Computed values

Q: What does r2SCAN+rVV10 give for a surface Ge atom (bonded to 3 Ge, and to Ga of the adsorbate; 0.2 Å below the adsorbate-free surface's top heavy atom; one of 2 alike) beside reacted GaEt3 (split into C4H10Ga (on Ge) and C2H5 (on Ge)) on adsorbate-free Ge(100) with buckled Ge-Ge dimers in a p(2×2) arrangement (0.78 nm⁻² coverage) (remark: other products may be lower)?
A: The smallest bond length d(Ge–Ge) is 2.47 angstrom, the length of the longest germanium–germanium bond is 2.53 angstrom and the surface–adsorbate Ge–Ga bond length is 2.61 angstrom.